We ran GW (G0W0@r²SCAN) on Ga16Mo7O48S [Fmmm, #69] (start: r²SCAN) and found that its calculated energy band gap is 2.22 eV.

We ran evGW0 on AgRbO [I4/mmm, #139] and found that its calculated energy band gap is 3.61 eV.

When Ba2W2N5 [C2/m] is calculated with DFT (r2SCAN), the volume per atom is 16.9 A^3/atom.

When Ta4Nb4Ru [I4/mmm] is calculated with r²SCAN+rVV10, the incompressibility is 209 GPa.

We ran rev-vdW-DF2 on CdI2-type MgI2 [P-3m1] and found that its ΔE_f is -1.09 eV/atom. In the lab, it shows a formation enthalpy of -86 kcal/mol (298 K).

When Cu2Ni3La [P6/mmm, #191] is calculated with DFT-PBEsol, the ρ is 8.64 g/cc, the formation energy ΔE_cp relative to the most competing phases is -2 meV atom⁻¹ and the density of states at the Fermi energy is 0.59 per eV per atom.

We ran DFT (r2SCAN) on Cd2GeP4 [Pnma, #62] and found that its shear modulus is 28 GPa and its Young's modulus of elasticity is 74 GPa.

We ran r²SCAN+rVV10 on ordered ZnGeSb0.5P1.5 [C2, #5] and found that its ρ is 4.72 g/cc, its formation energy ΔE_cp relative to the most competing phases is 43 meV atom⁻¹ and its cohesion energy is 3.29 eV/atom.